RPBE ΔSCF on r²SCAN+rVV10 geometries run on Mo(110), with half a layer of O in threefold hollows (2×1), O atom (bonded to C and Hf; one of 2 alike) of intact adsorbed Hf(OMe)4, coverage 0.89 per nm² (remark: not checked against measurements; the hole is probably overscreened in this small cell) finished: core-level O 1s binding-energy shift (relative to O bonded to C and Hf in gaseous Hf(OMe)4, after adding the adsorbate-free surface's work function) = -0.50 eV
HSE06 ΔSCF run on 4H-SiC/SiO₂ heterostructure formed on the polar faces, O atom (bonded to 2 Si at 1.62 to 1.63 Å with an angle of 147°; 3.2 Å from the defect's centre; 3.8 Å into the amorphous SiO2 from the interface at the Si face (0001) of 4H-SiC) at a Si dangling bond (backed by three O) (charge 0; spin moment 1 μB; 4.6 Å into the amorphous SiO2 from the interface at the Si face (0001) of 4H-SiC) in a stack (remark: atoms' shifts narrowly missed their lab check; one small model of the interface; the mean of any spin-split line) finished: oxygen 1s binding energy minus its average over the interior of the amorphous SiO₂ lacking the defect = -0.16 eV
HSE06 ΔSCF on r²SCAN geometries run on InGaZnO₄ in #10, Zn(Ga)-Hf(In) pair, Ga and Zn ordered in rows, charge 0, on the In site with 6 O at 2.17 to 2.23 Å, atom: O with 3 Zn at 1.96 to 2.00 Å and 1 Hf at 2.22 Å, 2.0 Å from the defect (remark: such values missed their lab check) finished: O 1s core-level shift relative to the same site in the perfect crystal = -0.47 eV, O 1s XPS chemical shift vs. the mean of all oxygen sites in the defect-free crystal = -0.41 eV
PBEsol ΔSCF on r²SCAN geometries run on quartz (SiO₂) in #154, Sn(Si)-As(Si) pair, charge +1, atom: O with 1 As at 1.67 Å and 1 Sn at 2.00 Å, 1.7 Å from the defect (remark: such values missed their lab check) finished: EB(O 1s) − EB(O 1s, perfect crystal) = 1.40 eV
r²SCAN ΔSCF run on Si2N2O in Cmc21, Al on Si's site, charge -1, atom: O with 1 Si at 1.58 Å and 1 Al at 1.72 Å, 1.7 Å from the defect (remark: such values missed their lab check) finished: EB(O 1s) − EB(O 1s, perfect crystal) = -1.78 eV, initial-state contribution to the O 1s core-level shift relative to the perfect crystal = -1.75 eV, final-state relaxation contribution to the O 1s BE shift from the perfect-lattice value = -0.03 eV
LAK ΔSCF on r²SCAN geometries run on amorphous In-Ga mixed oxide with a molar In-to-Ga ratio of 1:2, O atom (neighbours Ga at 1.80 Å (which has 4 O), Ga at 1.88 Å (4 O), In at 2.13 Å (5 O); 1.42 Å from the defect) at an O vacancy (charge +2; the missing O was bonded to 1 In and 2 Ga; nearest metals Ga at 1.7 Å, Ga at 1.9 Å, In at 2.2 Å, In at 3.2 Å and Ga at 3.5 Å) (remark: not checked against measurements; a learned potential made the glass; without the cell's charged background, about 0.2 eV higher per unit of positive charge) finished: ΔEB(O 1s) with respect to the pristine-film O average = 0.57 eV
PBEsol ΔSCF on r²SCAN geometries run on pair of Pt(111) electrodes separated by amorphous HfO₂, O atom (bonded to 3 Hf at 2.08 to 2.53 Å and 1 Pt at 2.12 Å; 2.2 Å into the amorphous HfO2 from the electrode's outer plane) in a stack (remark: atoms' shifts narrowly missed their lab check; one small model of the interface; the stack has a lower, rebuilt form; the shift's zero is unsure by a few tenths of an eV) finished: O 1s binding energy shift relative to the average in amorphous HfO₂ at 3 to 5.5 Å from the metal = -0.20 eV, initial-state part of the O 1s XPS chemical shift, measured from the mean peak position 3–5.5 Å away from the metal in the amorphous HfO₂ = 0.62 eV, screening contribution to the O 1s binding energy shift relative to the average at 3–5.5 Å from the metal in amorphous HfO₂ = -0.82 eV
LAK ΔSCF on r²SCAN geometries run on amorphous 1:3:2 indium-gallium-zinc oxide, O atom (neighbours Ga at 1.86 Å (which has 5 O), Zn at 2.00 Å (5 O), In at 2.20 Å (6 O), Zn at 2.40 Å (4 O); 2.91 Å from the defect) at interstitial H (charge -1; as H on metal; nearest metals Zn at 1.6 Å, Ga at 2.2 Å, Zn at 2.7 Å, Ga at 2.9 Å and In at 3.0 Å) (remark: not checked against measurements; a learned potential made the glass; usually not the lowest form at this charge; without the cell's charged background, about 0.2 eV higher per unit of positive charge) finished: ΔEB(O 1s) with respect to the pristine-film O average = -0.12 eV
PBEsol ΔSCF on r²SCAN+rVV10 geometries run on bare hexagonal La₂O₃(0001) surface, surface O atom (bonded to 3 La, and to Si of the adsorbate; 0.5 Å above the adsorbate-free surface's top heavy atom) beside the adsorbed product of the step SiMe3(NMe2) → SiMe3* + NMe2*, adsorbed at a surface density of 0.83 × 10¹⁴ per cm² (remark: its lab check passed, but had no case like this; the substrate's O line converged slowly; the product may have lower forms; a little less sure, as it converged slowly) finished: O 1s core-level shift with respect to the substrate line = 1.82 eV
r²SCAN ΔSCF on HSE06 geometries run on SiO₂/Si₀.₇₅Ge₀.₂₅(110) stack with the Si₀.₇₅Ge₀.₂₅ coherently strained to silicon, O atom (bonded to 2 Si at 1.62 to 1.63 Å with an angle of 131°; 5.9 Å into the amorphous SiO2 from the interface) in a stack (remark: atoms' shifts narrowly missed their lab check; one small model of the interface) finished: ΔEB(O 1s) referenced to the average line position inside the a-SiO₂ layer = 0.06 eV
r²SCAN ΔSCF run on monoclinic HfO2 in P21/c, Mg on Hf's site next to interstitial H, charge -1, atom: O with 3 Hf at 2.09 to 2.22 Å and 1 Mg at 2.14 Å, 2.1 Å from the defect (remark: such values missed their lab check) finished: O 1s core-level shift relative to the same site in the perfect crystal = -0.63 eV, O 1s XPS chemical shift vs. the mean of all oxygen sites in the defect-free crystal = -0.39 eV, initial-state O 1s binding-energy shift with respect to the corresponding site in the pristine crystal = -0.70 eV, final-state term of the O 1s CLS (referenced to the equivalent site in the defect-free bulk) = 0.07 eV
PBEsol ΔSCF on HSE06 geometries run on amorphous SiO2 on amorphous InGaZnO4, O atom (bonded to 1 H at 1.01 Å, 1 Ga at 1.90 Å and 1 In at 2.17 Å; bonded to the added H; 6.8 Å into the amorphous InGaZnO4 from the interface) at an O vacancy with added H (charge +3; 6.3 Å into the amorphous InGaZnO4 from the interface) in a stack (remark: atoms' shifts narrowly missed their lab check; one small model of the interface; includes a wider rearrangement of the stack; atoms move off their sites; the passivant doesn't stay bonded at the defect) finished: oxygen 1s binding energy minus its average over the interior of the amorphous InGaZnO₄ lacking the defect = 1.71 eV, initial-state term of the O 1s XPS chemical shift, measured from the mean peak position within the amorphous InGaZnO₄ layer of the model without the defect = 1.09 eV, final-state term in ΔEB(O 1s), taking the interior mean of the defect-free amorphous InGaZnO₄ as zero = 0.62 eV